Na2CaPaS4 (P2/m) / DFT-r2SCAN / average Bader volume per Na atom: 9.5 Å³ / average Bader volume per Ca atom: 13.2 Å³ / average Bader volume per Pa atom: 20.3 Å³ / average Bader volume per S atom: 34.0 Å³
La2IrGe3 (Pmm2, orthorhombic) / DFT-r2SCAN / average Bader volume per La atom: 22.3 Å³ / average Bader volume per Ir atom: 26.3 Å³ / average Bader volume per Ge atom: 22.7 Å³
MnN4H8Cl2 (bis(hydrazine)manganese(II) chloride) (C2/m, monoclinic) / r2SCAN+rVV10 / average Bader volume per Mn atom: 10.8 Å³ / average Bader volume per N atom: 11.8 Å³ / average Bader volume per H atom: 3.2 Å³ / average Bader volume per Cl atom: 30.3 Å³
La2Mg4NiAg (Amm2) / DFT-r2SCAN / average Bader volume per La atom: 27.8 Å³ / average Bader volume per Mg atom: 13.5 Å³ / average Bader volume per Ni atom: 39.8 Å³ / average Bader volume per Ag atom: 41.7 Å³
Co4InS8 (F-43m, cubic) / DFT-r2SCAN / average Bader volume per Co atom: 9.4 Å³ / average Bader volume per In atom: 18.5 Å³ / average Bader volume per S atom: 21.6 Å³
La2ScIr4Ge3 (P-4m2, tetragonal) / DFT-r2SCAN / average Bader volume per La atom: 20.5 Å³ / average Bader volume per Sc atom: 10.7 Å³ / average Bader volume per Ir atom: 23.3 Å³ / average Bader volume per Ge atom: 15.9 Å³
Mg2TaPd9 (P4/mmm, tetragonal) / DFT-r2SCAN / average Bader volume per Mg atom: 5.5 Å³ / average Bader volume per Ta atom: 12.6 Å³ / average Bader volume per Pd atom: 17.7 Å³
CaNiAs (P63/mmc, hexagonal) / DFT-r2SCAN / average Bader volume per Ca atom: 13.6 Å³ / average Bader volume per Ni atom: 17.8 Å³ / average Bader volume per As atom: 26.5 Å³